Calculated properties

| Compound | Space group | Theory | Result |
|---|---|---|---|
| orthorhombic AlIr<sub>2</sub>MgCa<sub>2</sub> | No. 72 | r2SCAN meta-GGA | width of the photon-energy range with hyperbolic dispersion 0.00 eV; mean interband ε″ (800–2500 nm) 34 |
| Ta2Nb3 | Fmmm | r2SCAN meta-GGA | (ρλ)_max (worst transport axis) 5.96 ×10⁻¹⁶ Ω m² |
| Ag2ZnI3Br | Pmn21 | r2SCAN+rVV10 | Br 4p orbital occupancy per atom 5.6; band center ε_4p − E<sub>VBM</sub> of occupied Br states -2.65 eV |
| tetragonal Pt<sub>4</sub>Pd<sub>5</sub>Fe<sub>4</sub> | No. 87 | r2SCAN meta-GGA | Fe 3d PDOS at E<sub>F</sub> (states/eV/Fe atom) 0.68; Pd 4d PDOS at E<sub>F</sub> (states/eV/Pd atom) 0.30; Pt 5d PDOS at E<sub>F</sub> (states/eV/Pt atom) 0.32 |